DFT results

Compound, Case, Method, Remark, Arrhenius activation energy of molecular desorption at 250 °C [eV], Decadic logarithm of the molecular desorption rate constant in s⁻¹ at 150 °C, Decadic logarithm of the molecular desorption rate constant in s⁻¹ at 250 °C, Decadic logarithm of the molecular desorption rate constant in s⁻¹ at 350 °C
methylated amorphous SiO2 with 2.8 Si-CH3/nm² and 1.4 OH/nm² (model of SiOCH), "RuO4 adsorbed on a full inhibitor layer of (dimethylamino)dimethyl(octyl)silane (bound by SiMe2(nOct)(NMe2) + H* → SiC10H23* + C2H7N; 0.7 per nm²), lateral cell area: 1.45 nm²", transition-state theory on HSE06-D3(BJ)//r²SCAN+rVV10, not checked against measurements; one patch of a glass that a learned potential made; the slab may have a lower form; with estimated vibrations, 0.35, 11.2, 12.1, 12.6